DFT results

We ran r²SCAN on monoclinic Au₂Pd₂Mn (space group C2/m) and found that its Mn 3d partial density of states at the Fermi level per eV per Mn atom is 0.20, its Pd 4d partial density of states at the Fermi level per eV per Pd atom is 0.25 and its Au 5d partial density of states at the Fermi level per eV per Au atom is 0.082.
When cubic Si₆₄F (space group P4̄3m) is calculated with r²SCAN, the Si 3p partial density of states at the Fermi level per eV per Si atom is 0.099 and the F 2p partial density of states at the Fermi level per eV per F atom is 0.021.
When Ba2Au3In4Ge (space group P-4m2) is calculated with r²SCAN, the Ba 5d partial density of states at the Fermi level per eV per Ba atom is 0.68, the Au 5d partial density of states at the Fermi level per eV per Au atom is 0.099, the In 5s partial density of states at the Fermi level per eV per In atom is 0.085, the In 5p partial density of states at the Fermi level per eV per In atom is 0.59, the Ge 4s partial density of states at the Fermi level per eV per Ge atom is 0.075 and the Ge 4p partial density of states at the Fermi level per eV per Ge atom is 0.47.
We ran r²SCAN on orthorhombic In₄Pt₂Gd₅ (space group Pbam) and found that its Gd 5d partial density of states at the Fermi level per eV per Gd atom is 0.66, its Gd 4f partial density of states at the Fermi level per eV per Gd atom is 0.035, its Pt 5d partial density of states at the Fermi level per eV per Pt atom is 0.11, its In 5s partial density of states at the Fermi level per eV per In atom is 0.025 and its In 5p partial density of states at the Fermi level per eV per In atom is 0.34.
When tetragonal SnAl₂Ga₂ (space group I4/mmm) is calculated with r²SCAN, the Ga 4s partial density of states at the Fermi level per eV per Ga atom is 0.043, the Ga 4p partial density of states at the Fermi level per eV per Ga atom is 0.23, the Al 3p partial density of states at the Fermi level per eV per Al atom is 0.15, the Sn 5s partial density of states at the Fermi level per eV per Sn atom is 0.061 and the Sn 5p partial density of states at the Fermi level per eV per Sn atom is 0.35.
We ran r²SCAN on orthorhombic Pd₂SrSb (space group Pna2₁) and found that its Sr 4d partial density of states at the Fermi level per eV per Sr atom is 0.16, its Pd 4d partial density of states at the Fermi level per eV per Pd atom is 0.17, its Sb 5s partial density of states at the Fermi level per eV per Sb atom is 0.017 and its Sb 5p partial density of states at the Fermi level per eV per Sb atom is 0.35.
When hexagonal Fe₅Ge₂ (space group P6₃cm) is calculated with r²SCAN, the Fe 3d partial density of states at the Fermi level per eV per Fe atom is 0.59, the Ge 4s partial density of states at the Fermi level per eV per Ge atom is 0.027 and the Ge 4p partial density of states at the Fermi level per eV per Ge atom is 0.18.
We ran r2SCAN+rVV10 on monoclinic NbFe₂Te₃ (space group P2₁/m) and found that its Fe 3d partial density of states at the Fermi level per eV per Fe atom is 0.30, its Nb 4d partial density of states at the Fermi level per eV per Nb atom is 0.32, its Te 5s partial density of states at the Fermi level per eV per Te atom is 0.003 and its Te 5p partial density of states at the Fermi level per eV per Te atom is 0.081.
We ran r²SCAN on rhombohedral ZnRu₃Sc₂ (space group R3̄m) and found that its Sc 3d partial density of states at the Fermi level per eV per Sc atom is 0.51, its Ru 4d partial density of states at the Fermi level per eV per Ru atom is 0.68 and its Zn 3d partial density of states at the Fermi level per eV per Zn atom is 0.024.
We ran r²SCAN on Ta5Mo2 (space group C2/m) and found that its Ta 5d partial density of states at the Fermi level per eV per Ta atom is 0.82 and its Mo 4d partial density of states at the Fermi level per eV per Mo atom is 0.50.
We ran r²SCAN on monoclinic Zn₅IrMg₆ (space group P2/m) and found that its Ir 5d partial density of states at the Fermi level per eV per Ir atom is 0.34 and its Zn 3d partial density of states at the Fermi level per eV per Zn atom is 0.004.
We ran r²SCAN on orthorhombic ScY₃Ge₂C (space group Immm) and found that its Y 4d partial density of states at the Fermi level per eV per Y atom is 0.090, its Sc 3d partial density of states at the Fermi level per eV per Sc atom is 0.070, its Ge 4s partial density of states at the Fermi level per eV per Ge atom is 0.002, its Ge 4p partial density of states at the Fermi level per eV per Ge atom is 0.042 and its C 2p partial density of states at the Fermi level per eV per C atom is 0.026.
When tetragonal Al₂AgCr (space group P4/mmm) is calculated with r²SCAN, the Cr 3d partial density of states at the Fermi level per eV per Cr atom is 0.45, the Ag 4d partial density of states at the Fermi level per eV per Ag atom is 0.037 and the Al 3p partial density of states at the Fermi level per eV per Al atom is 0.15.
When tetragonal Sn₄RhFe (space group I422) is calculated with r²SCAN, the Fe 3d partial density of states at the Fermi level per eV per Fe atom is 0.92, the Rh 4d partial density of states at the Fermi level per eV per Rh atom is 0.68, the Sn 5s partial density of states at the Fermi level per eV per Sn atom is 0.089 and the Sn 5p partial density of states at the Fermi level per eV per Sn atom is 0.26.
When orthorhombic Sn₄Pb₃Ce₃ (space group Cmmm) is calculated with r²SCAN, the Ce 5d partial density of states at the Fermi level per eV per Ce atom is 0.36, the Ce 4f partial density of states at the Fermi level per eV per Ce atom is 0.61, the Pb 6s partial density of states at the Fermi level per eV per Pb atom is 0.045, the Pb 6p partial density of states at the Fermi level per eV per Pb atom is 0.34, the Sn 5s partial density of states at the Fermi level per eV per Sn atom is 0.036 and the Sn 5p partial density of states at the Fermi level per eV per Sn atom is 0.30.
When Ca5Pd2In (space group I4/mcm) is calculated with r²SCAN, the Ca 3d partial density of states at the Fermi level per eV per Ca atom is 0.21, the Pd 4d partial density of states at the Fermi level per eV per Pd atom is 0.043, the In 5s partial density of states at the Fermi level per eV per In atom is 0.028 and the In 5p partial density of states at the Fermi level per eV per In atom is 0.29.